{"formula": "Ru substituting for Al at the Σ3 (112)[1-10] symmetric tilt grain boundary in L12 Al3Sc", "case": "0.61 solute atoms per nm²", "xc": "DFT-PBEsol", "remark": "not checked against measurements", "segregation energy at the most favorable site relative to the corresponding bulk Al3Sc site, negative if segregating [eV]": -0.21}